Simulation summary

Q: What does PBE0-D3(BJ)/SMD//B3LYP-D4 give for the aqueous oxidation of the Si-H bond of Si-H on the dimer of a nine-atom cage cut from Si(100) and capped with H (a cluster model of silicon) by HO2⁻ (3 further explicit waters, etchant at 1 mol/L, multistep oxidation) (remark: this method missed its lab check)?
A: The Gibbs energy of the reactant complex relative to the separated reactants (25 °C) is 17.3 kJ/mol, the Gibbs energy of the first transition state relative to the separated reactants (Si-O forms, 25 °C) is 34.1 kJ/mol, the Gibbs energy of the intermediate relative to the separated reactants (adduct, 25 °C) is 19.7 kJ/mol, the Gibbs energy of the second transition state relative to the separated reactants (H-O forms, Si-H breaks, O-O breaks and H transfer, 25 °C) is 68.9 kJ/mol and the Gibbs energy of the product complex relative to the separated reactants (25 °C) is -407.9 kJ/mol.

Task: estimate the B2GP-PLYP-D3(BJ)//ωB97X-D3(BJ) result for the unimolecular gas-phase decomposition of Ir(C2H4)(CO) to Ir(C2H4) + CO (remark: not checked against measurements).
Answer: bond dissociation energy at 0 K 2.47 eV

Task: estimate the binary-encounter-Bethe (BEB) theory on Hartree-Fock orbitals with an ωB97M-V threshold result for gaseous NSi2H6 (name: disilylaminyl radical).
Answer: peak total electron-impact ionization cross section 9.73 Å²

Q: What does r2SCAN+rVV10//rev-vdW-DF2 give for the reaction iPr-amd* → CH3CH(CH3)NC(CH2)NCH(CH3)CH3* + H* on Ni/Si-terminated NiSi(111) (iPr-amd: N,N'-diisopropylacetamidinate) (remark: not checked against measurements)?
A: The reaction energy (each species adsorbed separately) is 0.03 eV.

Task: estimate the r2SCAN+rVV10//rev-vdW-DF2 result for solid In(C9H11F6N2O)(Me)2 (C9H11F6N2O has SMILES CN(C)CCN=C(C=C([O-])C(F)(F)F)C(F)(F)F) (molecular crystal, space group P21/c, 4 formula units per primitive cell, an ordered model of a disordered crystal) (remark: the same calculation in rev-vdW-DF2 missed its lab check on differences between like compounds; melting and decomposition are ignored).
Answer: log10 of the vapor pressure in Pa (25 °C) -3.3, log10 of the vapor pressure in Pa (50 °C) -1.7, log10 of the vapor pressure in Pa (100 °C) 0.8, log10 of the vapor pressure in Pa (150 °C) 2.7 and sublimation temperature at a vapor pressure of 1 Torr 407 K

Task: estimate the r2SCAN+rVV10 result for trimethyl(pyrrolidino)silane adsorbed on W(110), with half a layer of O in threefold hollows (2×1) (coverage 0.88 per nm², intact).
Answer: net Bader charge on the adsorbate 0.14 e and work function change on adsorption -0.93 eV

Task: estimate the r2SCAN+rVV10 result for initially bare TiN(100), after adsorbing 16.8 Cl per nm² (0.71 nm² cell) (remark: a rebuilt layer, which a real surface needn't reach; the slab may be too thin).
Answer: work function 6.25 eV and change in work function from the unmodified surface 3.45 eV

Q: What does r2SCAN+rVV10 give for one H2O molecule in reduced-density amorphous SiO2 (at one cell's lowest site, centred 2.82 Å from the nearest atom of the undisturbed glass, closest contact H to O 2.32 Å, at rest) (remark: the glass is a bond-switching model)?
A: The harmonic wavenumber of the guest with the glass held still (7th highest mode) is 130 cm-1, the harmonic wavenumber of the guest with the glass held still (8th highest mode) is 110 cm-1 and the harmonic wavenumber of the guest with the glass held still (9th highest mode) is 90 cm-1.

Q: What does DFT-LDA give for Mn at the Σ5 (210)[001] symmetric tilt grain boundary in bcc Mo (substituting for Mo, 1.13 solute atoms per nm²) (remark: the functionals differ on the solute's moment)?
A: The magnetic moment of the Mn solute is 0.00 μB.

Task: estimate the r2SCAN meta-GGA result for an O atom (bonded to 4 In; to 3 In without the defect; 3.29 Å from the defect) at an O vacancy (charge +2; the missing O was bonded to 4 In; nearest metals In at 2.1 Å, In at 2.3 Å, In at 2.7 Å, In at 2.9 Å and In at 3.2 Å) in amorphous In-Ga-Zn oxide (In:Ga:Zn = 10:1:1) (remark: such values missed their lab check; a learned potential made the glass).
Answer: quadrupole coupling C_Q of ¹⁷O -3.86 MHz and field-gradient asymmetry η 0.65

Q: What does LAK on r2SCAN geometries give for an H atom (neighbours Ga at 1.55 Å (which has 3 O); nearest O at 2.71 and 2.74 Å) at an O vacancy holding one H (charge -1; as H on metal; the missing O was bonded to 2 Ga and 1 Zn; nearest metals Ga at 1.6 Å, Zn at 1.6 Å, Ga at 1.9 Å, Zn at 3.6 Å and Ga at 3.8 Å) in amorphous InGaZnO4 (a-InGaZnO4) (remark: such values missed their lab check, which had only other elements; a learned potential made the glass; metals trap two of the electrons, and in HSE06 such forms are almost never as stable as charge +1; includes a lasting rearrangement of the glass)?
A: The quadrupole coupling C_Q of ²H is 0.082 MHz and the field-gradient asymmetry η is 0.01.

Q: What does ωB97M-V/SMD//B3LYP-D4 with no outer waters give for the aqueous conversion of [Ni(C6H6O7)(H2O)3] (octahedral, triplet, ligand bound by 1 alcohol OH and 2 carboxyl O, protonated at carboxyl O and coordinated alcohol O) to [Ni(C6H6O7)(H2O)5] (octahedral, triplet, ligand bound by 1 carboxyl O, protonated at alcohol O and carboxyl O) (balanced by liquid water; ligand, in any protonation state: citrate) (remark: not checked against measurements)?
A: The standard Gibbs energy change at 25 °C is 28.8 kJ/mol.

Q: What does HSE06 hybrid DFT give for an interstitial O2 molecule in a-InGaZnO of composition In:Ga:Zn = 2:1:2 (at a site beside a void where it rests at charge 0 as a triplet O2 molecule, with O bonded to no metal, and O bonded to Zn at 2.44 Å, Fermi level at the conduction band minimum, against O2 gas) (remark: a learned potential made the glass; not checked against measurements, and a related check on crystals missed; without dispersion; one site in one model; includes a lasting rearrangement of the glass)?
A: The formation energy (charge -1) is 0.38 eV and the formation energy (charge -2) is 0.20 eV.

Q: What does r2SCAN+rVV10 give for HF/GaAs(110) (6.7 molecules nm⁻² adsorbed on the clean surface) (1.35 nm² cell)?
A: The number of broken back bonds in the cell is 0.0.

Q: What does HISS give for missing O atom near the interface of amorphous Al2O3 with amorphous In3GaZn2O8 (2.8 Å into the amorphous In3GaZn2O8 from interface 2, at a site bonded to 1 Ga + 1 In + 1 Zn) (remark: one site in one model; shallow levels aren't counted; includes a wider rearrangement of the stack; a lower structure may be missing)?
A: The stable charge across the gap of amorphous In3GaZn2O8 is 2 e.

Q: What does LAK on r2SCAN geometries give for an O atom (bonded to 2 In and 2 Ga; 2.94 Å from the defect) at an O vacancy holding one H (charge +1; as H on metal; the missing O was bonded to 3 In and 1 Ga; nearest metals In at 2.2 Å, In at 2.3 Å, Zn at 2.8 Å, In at 2.8 Å and Ga at 3.3 Å) in amorphous indium gallium zinc oxide with an atomic ratio of In:Ga:Zn = 4:1:1 (remark: such values missed their lab check; a learned potential made the glass)?
A: The quadrupole coupling C_Q of ¹⁷O is 3.68 MHz.

Task: estimate the rev-vdW-DF2 result for the step RhO(L)* → Rh(L)* + O* on Rh(111) (L = N,N'-dimethylacetamidinate) (Me-amd: N,N'-dimethylacetamidinate) (remark: this method missed its lab check).
Answer: activation barrier from the adsorbed reactant 0.39 eV

Task: estimate the DFT-LDA result for wurtzite Ga0.75Sc0.25N alloyed with Al at 8.33% of the cation sites (stress-free, one quasi-random Ga32Sc12Al4N48 cell) (remark: the same calculation in r2SCAN+rVV10 missed its lab check).
Answer: optical permittivity perpendicular to c 5.93 and optical permittivity along c 6.12

Task: estimate the RPBE result for SiH3/Ru(0001), clean surface (coverage 0.99 per nm², reacted: split into SiH (on Ru) and 2 × H (on Ru), 2 Si-H bonds opened) (remark: the same calculation in r2SCAN+rVV10 missed its lab check; other products may be lower).
Answer: reactive adsorption energy from the gas (negative if exothermic) -3.75 eV

Q: What does DFT (PBEsol) give for the band of the Si-O stretch of O bonded to two Hf and Si (mixed with the skeletal bend at Si bonded to three C and O; one mode per cell) at the reacting site after the step O-H* + SiMe3(NMe2) → O-SiMe3* + HNMe2 on hydroxylated monoclinic HfO2(-111), with 2.3 terminal OH and 2.3 bridging OH per nm² (1.3 nm² cell) (remark: the product may have lower forms)?
A: The mean length of the stretching bonds is 1.674 Å.

Q: What does rev-vdW-DF2 on r2SCAN+rVV10 geometries give for the reaction Si-CH3 + H2 → Si-H + CH4 of one molecule with one Si-CH3 bond in porous OSG low-k dielectric (SiCOH) with Si:CH3 = 3:2 (represented by Si27C18O45H54) (mean over 3 typical bonds) (remark: barely checked against measurements; the glass is a bond-switching model; probably about 0.2 eV too low, to judge by coupled cluster on molecules)?
A: The transition-state energy (relative to the free gas and the empty glass) is 2.95 eV and the activation barrier (from the molecule's lowest state beside the bond) is 3.03 eV.

Task: estimate the r2SCAN+rVV10 result for one Na atom on free-standing pristine monolayer 1H-MoS2, at 4% biaxial tension (where it lands, in a periodic sheet of 81 atoms) (remark: the spin state depends on the k-mesh).
Answer: highest filled level relative to the vacuum (on the atom's side) -4.37 eV and lowest empty level relative to the vacuum (on the atom's side) -4.27 eV

Task: estimate the rev-vdW-DF2//r2SCAN+rVV10 result for the reaction [C4H9O3P]H* + Hf(NEtMe)4 → [C4H9O3P]Hf(NEtMe)3* + HNEtMe (Hf(NEtMe)4 = tetrakis(ethylmethylamido)hafnium) at a full inhibitor layer of butylphosphonic acid (bound by BuPO3H2 → PC4H10O3* + ½ H2; 5.4 per nm²), less one molecule per cell, on clean Cu(111) (1.48 nm² cell) (remark: not checked against measurements; an unconfirmed saddle; the reference layer relaxed to a lower form).
Answer: transition-state energy (relative to the separated reactants) 1.29 eV and activation barrier (from the adsorbed state) 1.83 eV

Q: What does B2GP-PLYP-D3(BJ)//ωB97X-D3(BJ) give for the gas-phase ion-pair formation e⁻ + Zr(OH)2 → Zr(OH)⁺ + OH⁻ + e⁻ (remark: not checked against measurements; a ground state's spin is unsure)?
A: The thermochemical threshold energy at 0 K is 9.86 eV.